compound, symmetry, functional, remark, result
cubic ordered Si0.875Ge0.125, P-43m, DFT-PBEsol, -, formation energy 0.00 eV per atom
hexagonal SnSTe, P63mc, DFT (LDA), doubtful: it relaxed to a cell whose proportions differ from the given one's by over 8%; without LO-TO splitting, highest zone-center phonon frequency 259 cm⁻¹